Computed values

Task: estimate the r2SCAN with HSE06 band edges result for a missing zinc atom in ordered Cd0.2Zn0.8S (P3m1) (Wyckoff position 1b at (1/3, 2/3, 0.1)) (remark: further charges may be stable).
Answer: unpaired electrons (charge +2) 0.00, unpaired electrons (charge -1) 1 and unpaired electrons (charge -2) 0.00

Task: estimate the r2SCAN+rVV10 with HSE06 band edges result for a missing silver atom in Ag2GeSTe2 (Cmc21) (at the chemical potential limit most favorable to the defect).
Answer: formation energy with Fermi level at valence band top (charge 0) 0.47 eV and formation energy with Fermi level at valence band top (charge -1) 0.52 eV